When a freestanding sheet of Ga$_{2}$In$_{2}$Se$_{3}$Te is calculated with HSE06 (remark: doubtful: it includes the strain energy of another functional's geometry), the energy of mixing from InGaSe2 and InGaTe2 as such sheets is -2.618 meV/atom.